TiAgZn₆ in P4/mmm, tetragonal; r2SCAN; electronic DOS in a window of about ±0.2 eV centered on the Fermi energy 0.345 states/eV per atom
CsKBi3 in Fmmm; r2SCAN+rVV10; electronic DOS in a window of about ±0.2 eV centered on the Fermi energy 0.220 states/eV per atom